Computed values

When Na2PdS2 in Immm is calculated with r2SCAN, the energy above hull is 14 meV/atom, the cohesive energy is 3.41 eV/atom and the density is 3.65 g/cm³.

When PbGe4O9 in C2 is calculated with r2SCAN shifted to the HSE06 gap with spin–orbit coupling, the onset of direct absorption at 1 per μm is 5.02 eV, the calculated onset above band gap is 0.10 eV, the onset of direct absorption at 10 per μm is 5.24 eV, the direct absorption at 589 nm is 0.00 per μm and the efficiency of an ideal solar cell 0.5 μm thick by direct absorption is 0.0 %.

When Ba3Mg2Ag4Zn2 in P-3m1 is calculated with r2SCAN, the wavelength (dip in reflectance) is 550 nm and the reflectance (dip in reflectance) is 66 %.

We ran r2SCAN on Sr2Pd3AgAs4 in P-4m2 and found that its bulk modulus is 89 GPa.